First-principles data

When an O atom (bonded to 3 In and 1 Ga; 3.67 Å from the defect) at interstitial H (charge +1; as a hydroxyl; nearest metals Ga at 2.3 Å, Ga at 2.5 Å, Ga at 2.6 Å, In at 2.7 Å and In at 3.5 Å) in amorphous In-Ga-Zn-O (In:Ga:Zn = 2:2:1) is calculated with r²SCAN (remark: such values missed their lab check; a learned potential made the glass; includes a lasting rearrangement of the glass), the quadrupole coupling C_Q of ¹⁷O is -3.33 MHz and the field-gradient asymmetry η is 0.88.
When an O atom (bonded to 4 In at 2.04 to 2.42 Å) in amorphous In-Zn oxide (In:Zn = 2:1) (defect-free, quenched sample 2) is calculated with r²SCAN (remark: such values missed their lab check; a learned potential made the glass), the quadrupole coupling C_Q of ¹⁷O is -2.02 MHz and the field-gradient asymmetry η is 0.76.
We ran HSE06 on r²SCAN geometries on an O atom (bonded to 4 Zn; 3.33 Å from the defect) at an O vacancy (charge 0; the missing O was bonded to 1 In and 3 Zn; nearest metals Zn at 1.4 Å, Zn at 1.8 Å, In at 2.0 Å, Zn at 2.5 Å and Zn at 3.1 Å) in amorphous In-Zn-O with In:Zn = 1:3 (remark: such values missed their lab check; a learned potential made the glass; the structure isn't a minimum in HSE06) and found that its quadrupole coupling C_Q of ¹⁷O is -2.34 MHz.
We ran r²SCAN on an O atom (bonded to 3 In and 1 Zn at 2.10 to 2.25 Å) in amorphous In-Ga-Zn-O (In:Ga:Zn = 4:1:1) (defect-free, melt-quenched sample 4) (remark: such values missed their lab check; a learned potential made the glass) and found that its quadrupole coupling C_Q of ¹⁷O is 2.62 MHz and its field-gradient asymmetry η is 0.82.
When an O atom (bonded to 3 In and 1 Ga; 2.97 Å from the defect) at an O vacancy holding one H (charge +1; as H on metal; the missing O was bonded to 3 In and 1 Zn; nearest metals Zn at 2.1 Å, In at 2.1 Å, In at 2.6 Å, In at 2.8 Å and Ga at 3.0 Å) in a-InGaZnO4 is calculated with LAK on r²SCAN geometries (remark: such values missed their lab check; a learned potential made the glass; the structure isn't a minimum in HSE06), the quadrupole coupling C_Q of ¹⁷O is 2.94 MHz.
We ran r²SCAN with semicore states on an O atom (bonded to 3 In at 2.06 to 2.11 Å) in amorphous In-Ga-Zn oxide (In:Ga:Zn = 3:2:1) (defect-free, quenched sample 2) (remark: such values missed their lab check; a learned potential made the glass) and found that its quadrupole coupling C_Q of ¹⁷O is 5.02 MHz.
We ran HSE06 on r²SCAN geometries on an O atom (bonded to 1 Ga and 3 Zn; 2.81 Å from the defect) at interstitial H (charge -1; as H on metal; nearest metals Zn at 1.6 Å, Zn at 1.8 Å, Zn at 2.6 Å, Ga at 2.9 Å and Zn at 3.2 Å) in amorphous Ga-Zn-O with Ga:Zn = 1:5 (remark: such values missed their lab check; a learned potential made the glass; usually not the lowest form at this charge) and found that its quadrupole coupling C_Q of ¹⁷O is -3.46 MHz.
When an O atom (of a hydroxyl; neighbours In at 2.17 Å (which has 5 O), In at 2.19 Å (5 O), In at 2.61 Å (6 O); H at 0.971 Å; 0.97 Å from the defect) at an O vacancy holding two H (charge +2; as one H on metal and a hydroxyl; the missing O was bonded to 4 In; nearest metals In at 1.9 Å, In at 2.2 Å, In at 2.3 Å, In at 2.5 Å and In at 3.7 Å) in a-In2O3 is calculated with LAK on r²SCAN geometries (remark: such values missed their lab check; a learned potential made the glass), the quadrupole coupling C_Q of ¹⁷O is -6.08 MHz and the field-gradient asymmetry η is 0.70.